A neutral Ga-on-Cu antisite in CuZn2GaS4 (I-42m) (32-atom cell, from the pure elements) was studied in DFT (PBEsol), where its energy of formation equals 1.80 eV.

Within PBE+D3(BJ), a neutral S monovacancy (VS) (next to 3 Mo) in WMoS4 (P-6m2, No. 187) (24-site supercell, all Δμ = 0 relative to the elemental phases) is found to have an energy of formation of 3.33 eV.

Within r²SCAN+SOC, neutral Ti on the Zr site (TiZr) in ZrTi2N3 (I4/mmm, No. 139) (30-site supercell, all Δμ = 0 relative to the elemental phases) (remark: doubtful: it includes the strain energy of another functional's geometry) is found to have an energy of formation of -0.14 eV.

A neutral Zr-on-Hf antisite in HfZrCN (R3m) (under +2% of biaxial strain in the (0001) plane, 28-atom cell, from the pure elements) was studied in DFT (PBE), where its energy of formation equals 0.08 eV.

Within r2SCAN meta-GGA, neutral S on the Sb site (SSb) in ullmannite (NiSbS) (24-site supercell, all Δμ = 0 relative to the elemental phases) is found to have an energy of formation of 0.58 eV.

Within DFT (PBE), a neutral N monovacancy (VN) (next to 1 Ge and 2 Si) in GeSi5N8 (I-4, No. 82) (28-site supercell, all Δμ = 0 relative to the elemental phases) is found to have an energy of formation of 3.96 eV.

Within r2SCAN meta-GGA, a neutral Ga monovacancy (VGa) (site 2 of 2) in Ga2NbSbO8 (Cm, No. 8) (36-site supercell, all Δμ = 0 relative to the elemental phases) (remark: doubtful: it includes the strain energy of another functional's geometry) is found to have an energy of formation of 9.76 eV.

Within r2SCAN meta-GGA, a neutral O vacancy (site 6 of 8) in HfTi2VO8 (Pm) (24-atom cell, from the pure elements) is found to have an energy of formation of 6.10 eV.

Within LAK, a neutral Al-on-Pt antisite in B20 AlPt (P213) (32-atom cell, Pt-rich) (remark: doubtful: it includes the strain energy of another functional's geometry) is found to have an energy of formation of 4.17 eV.

Within DFT (PBEsol), a neutral Ge monovacancy (VGe) (next to 3 Ge and 1 Sn) in SnGe3 (P63mc, No. 186) (32-atom supercell, Ge-rich conditions) is found to have an energy of formation of 1.66 eV.

A neutral P monovacancy (VP) (next to 6 Y) in Y3InP4 (Pm-3m, No. 221) (32-site supercell, all Δμ = 0 relative to the elemental phases) was studied in PET-OMAD-S (machine-learned potential), where its energy of formation equals 3.22 eV.

Neutral Ni on the Si site (NiSi) in PtNiSi (I-4m2, No. 119) (24-site supercell, all Δμ = 0 relative to the elemental phases) was studied in DFT (PBE), where its energy of formation equals 2.35 eV.

A neutral Cu vacancy in 2H-CuScO2 (P63/mmc) (32-atom cell, from the pure elements) was studied in DFT (PBE), where its energy of formation equals 1.25 eV.

Within PET-OMAD-S (machine-learned potential), neutral Se on the S site (SeS) (site 2 of 2) in Zn3S2Se (P21, No. 4) (24-site supercell, all Δμ = 0 relative to the elemental phases) is found to have an energy of formation of 0.34 eV.

Within PET-OMat-S (machine-learned potential), a neutral Zr monovacancy (VZr) in HfZrSe2Te2 (P2/m, No. 10) (24-site supercell, all Δμ = 0 relative to the elemental phases) (remark: doubtful: it includes the strain energy of another functional's geometry) is found to have an energy of formation of 4.89 eV.

Within r2SCAN meta-GGA, a neutral N monovacancy (VN) (next to 1 Ge and 2 Si) in Ge3Si3N8 (P31c, No. 159) (28-site supercell, all Δμ = 0 relative to the elemental phases) (remark: doubtful) is found to have an energy of formation of 4.96 eV.

Within MACE-MPA-0 (machine-learned potential), a neutral O monovacancy (VO) in sinoite (Si2N2O) (30-site supercell, all Δμ = 0 relative to the elemental phases) is found to have an energy of formation of 6.12 eV.

A neutral Ta monovacancy (VTa) in Li2TaNbO6 (R3, No. 146) (40-site supercell, all Δμ = 0 relative to the elemental phases) was studied in DFT (PBE), where its energy of formation equals 16.24 eV.

Within MACE-MPA-0+D3(BJ) (machine-learned potential), a neutral O vacancy (next to 1 In and 2 Ta) in wolframite InTaO4 (P2/c) (24-atom cell, from the pure elements) is found to have an energy of formation of 5.04 eV.

Within DFT (PBE), a neutral S monovacancy (VS) in NaCl-type CdS (32-atom supercell, S-rich conditions) (remark: doubtful: it includes the strain energy of another functional's geometry) is found to have an energy of formation of 2.34 eV.

A neutral Fe monovacancy (VFe) in FeTi (Pm-3m, No. 221) (32-atom supercell, Ti-rich conditions) was studied in DFT (PBEsol), where its energy of formation equals 0.92 eV.

Neutral interstitial C (C_i) in Zr2TaNbN4 (P-6m2, No. 187) (32-site supercell, all Δμ = 0 relative to the elemental phases) was studied in DFT (PBE), where its energy of formation equals 4.75 eV.

Within AM05, neutral Hf on the Be site (HfBe) (site 6 of 10) in Be24HfMn (C2/m, No. 12) (26-site supercell, all Δμ = 0 relative to the elemental phases) (remark: doubtful: it includes the strain energy of another functional's geometry) is found to have an energy of formation of 0.38 eV.

A neutral Ti vacancy in Ti2MnCo (Fm-3m) (32-atom cell, from the pure elements) was studied in RPBE (remark: doubtful: it includes the strain energy of another functional's geometry), where its energy of formation equals 3.20 eV.